Ge(100)-(2×1):H with one H per dimer atom, etch step (*Ge)2Ge(OH)2 + H2O(g) + H2O(g) → (*Ge)Ge(OH)3 + *GeH + H2O(g) (H2O breaking the Ge-Ge back bond, with a second H2O as the proton's relay; once the site has reacted with 1 H2O), in-plane cell area of 1.28 nm² | r2SCAN+rVV10 | zero-point energy correction to the barrier relative to the adsorbed reactant -0.16 eV | zero-point vibrational energy (ZPVE) contribution to the transition state energy relative to isolated reactants 0.05 eV | ZPE contribution to E_coads of both molecules before reaction 0.21 eV | zero-point energy correction to the reaction energy from separated reactants to separated products 0.00 eV